Q: What does rev-vdW-DF2 give for the activated complex for nitrogen diffusion into the (0001) face of titanium (1.9 N atoms/nm², between its most stable site up to 2.15 Å deep and that 2.15 to 4.3 Å deep) (remark: magnetic, but relaxed without spin)?
A: The height of N above the clean surface's top atoms is -1.68 Å, the distance from N to the nearest Ti is 1.96 Å and the Bader charge of N is -1.69 e.

Q: What does rev-vdW-DF2 give for Si/Ti-terminated Ti₅Si₃(0001) with N at the transition state for inward diffusion (2.1 N atoms/nm², between its most stable site on the surface and that up to 2.15 Å deep)?
A: The height of N above the clean surface's top atoms is -0.37 Å, the distance from N to the nearest Ti is 1.89 Å, the distance from N to the nearest Si is 2.24 Å and the Bader charge of N is -1.60 e.